Simulation summary

[revPBE0] MgMn2O6Sn [R3], point defect S(O) (site 1 of 2), 1 of 24 replaced (remark: doubtful: the cells may be in different spin or electronic states, so their differences needn't come from the stated change): calculated largest energy gap near the Fermi level = 2.511 eV, calculated highest occupied to lowest unoccupied eigenvalue gap = 2.511 eV